DFT results

Zr2TiS6 in P-3m1, neutral Zr vacancy defect (VZr), 36-atom host supercell | rVV10 (remark: doubtful: the moment doesn't fit the electron count, so bands are partly filled on this k-mesh) | net magnetic moment of the simulation cell (spin only) 0.667 μ_B | largest atomic spin magnetic moment 0.118 μ_B
Ba2YB2O6Cl in P21/m, neutral B vacancy defect (VB) (site 1 of 2), 48-atom host supercell | DFT (r2SCAN) | net magnetic moment of the simulation cell (spin only) 1 μ_B | largest atomic spin magnetic moment 0.334 μ_B
K2WO3S in P-1, Ta substitutional on W (TaW), on 1 of 4 sublattice sites | optB86b-vdW | net magnetic moment of the simulation cell (spin only) 1 μ_B | largest atomic spin magnetic moment 0.325 μ_B
Rb2NaCuF6 in Fm-3m, Cd substitutional on Cu (CdCu), on 1 of 4 sublattice sites | HLE17 | net magnetic moment of the simulation cell (spin only) 4.994 μ_B | largest atomic spin magnetic moment 0.971 μ_B
Rb2PdP2 in Cmcm, neutral P-on-Pd antisite, 30-atom cell | DFT (r2SCAN) | net magnetic moment of the simulation cell (spin only) 1 μ_B | largest atomic spin magnetic moment 0.200 μ_B
Sc2BiSbTe6 in P1, As substitutional on Te (AsTe) (site 4 of 6), on 1 of 18 sublattice sites | rVV10 (remark: doubtful: the moment doesn't fit the electron count, so bands are partly filled on this k-mesh) | net magnetic moment of the simulation cell (spin only) 0.754 μ_B | largest atomic spin magnetic moment 0.228 μ_B
Ta2WVS8 in P3m1, neutral Ta vacancy (site 2 of 2), 36-atom cell | DFT (PBEsol) (remark: doubtful) | net magnetic moment of the simulation cell (spin only) 0.000 μ_B
kesterite-type copper zinc tin sulphide, Ir substitutional on Sn (IrSn), on 1 of 4 sublattice sites | DFT (PBEsol) (remark: doubtful) | net magnetic moment of the simulation cell (spin only) 0.937 μ_B | largest atomic spin magnetic moment 0.346 μ_B